Simulation summary

Li4AgF5 (C2/m) by AFQMC on cohesion (with the RPA's size correction) => cohesive energy by AFQMC 4.08 eV per atom, share of the cohesive energy that comes from correlation 27.5 %
ZnMn11O16 (C222) by PBEsol+DMFT at 600 K, paramagnetic => largest instantaneous local moment along one axis by DMFT 4.83 μB, paramagnet's largest lasting local moment along one axis by DMFT 4.81 μB, gap of the paramagnet by DMFT 2.28 eV
Y2SiS (R-3m) by r2SCAN+rVV10 => density 4.27 g/cm³, energy above competing phases 59 meV/atom, cohesive energy 5.75 eV/atom, states at Fermi level 0.21 per eV per atom
O3-NaScO2 by r²SCAN => formation energy -3.13 eV per atom
CaPtGe(2 0 1) surface (Pnma) by r²SCAN => surface energy 1.02 J/m²
VW (Pm-3m) by r²SCAN => volume 14.4 Å³ per atom
MgPd4Au4(1 1 0) surface (I4/mmm) by r²SCAN => surface energy 1.24 J/m²
NaZnAs (P4/nmm) by r²SCAN => volume 20.2 Å³ per atom
Li2GeTe3 (Cc) by r²SCAN => shear modulus 9 GPa, Young's modulus 25 GPa
Na3AsS4 (I-43m), (110) surface by r2SCAN+rVV10 => surface energy 0.43 J/m²
FePt6Zn(1 1 3) surface (P4/mmm) by r²SCAN => work function 5.04 eV
B2 cobalt aluminide(1 1 1) surface (Pm-3m) by r²SCAN => work function 4.43 eV